1. orthorhombic Al6CoIr2Ti3 [Cmmm, orthorhombic]: PET-OMAD-S (machine-learned potential) (remark: without LO-TO splitting) highest phonon wavenumber at q = 0 (without LO–TO splitting) 355 1/cm
2. cubic francium astatide (FrAt) [Pm-3m, cubic]: DFT-PBEsol static k value 8.2
3. tetragonal Al5MoSc2 [I4mm, tetragonal]: AM05 (remark: doubtful: it includes the strain energy of another functional's geometry) formation enthalpy -0.32 eV per atom
4. tetragonal ordered In0.5Al0.5N [I-42d, tetragonal], -1% uniaxial strain along [001]: SevenNet-0 (machine-learned potential) energy relative to the unstrained structure 0.442 meV per atom, uniaxial stress (tension positive) -1.065 GPa
5. tetragonal ordered Mg0.2Cd0.8O [I-4, tetragonal], -2.25% uniaxial strain along [001], other dimensions held: DFT-PBEsol (remark: without LO-TO splitting) highest phonon wavenumber at q = 0 (without LO–TO splitting) 529 1/cm
6. cubic IrLiSiZr [F-43m, cubic]: DFT (r2SCAN) mean atomic volume 14.8 Å³/atom
7. tetragonal MoRh2Zn [I4/mmm, tetragonal], on the lattice of TaRh2Zn: DFT (r2SCAN) mean NN distance 2.681 Å, average of the 12 shortest interatomic distances from the Mo site 2.752 Å
8. tetragonal BaCa4Cd [P4/mmm, tetragonal], -1.5% biaxial strain in the (001) plane: r²SCAN+D3(BJ)+SOC (remark: doubtful) energy relative to the unstrained structure 1.711 meV per atom
9. monoclinic As3Nb3PSb2Ta3 [C2, monoclinic]: HISS calculated bandgap energy 0.00 eV
10. tetragonal AgGa2Nb [P4/mmm, tetragonal]: DFT (r2SCAN) (remark: doubtful) mean carrier speed at the Fermi energy 6.344 10⁵ m/s
11. triclinic Al3Bi4GaO12 [P-1, triclinic], on the lattice of Y4Al3GaO12: DFT (r2SCAN) lowest ω_opt(Γ) (< 0 if imaginary) 65.85 1/cm
12. Pb5S4Se [C2/m]: DFT-PBEsol (remark: without LO-TO splitting) highest phonon wavenumber at q = 0 (without LO–TO splitting) 216 1/cm